Simulation summary

Within RPBE ΔSCF on r²SCAN+rVV10 geometries, a surface Ru atom (bonded to 9 Ru, and to O and C of the adsorbate; level with the adsorbate-free surface's top heavy atom) beside reacted CoCp(CO)2 (split into C6H5CoO (on Ru) and CO (on Ru)) on pristine Ru(0001) (0.99 nm⁻² coverage) (remark: its lab check passed, but had no case like this; other products may be lower) is found to have a core-level Ru 3d5/2 binding energy (from the Fermi level, calibrated to one measured line) of 279.89 eV and a core-level Ru 3d5/2 binding-energy shift (relative to the substrate's own line) of -0.10 eV.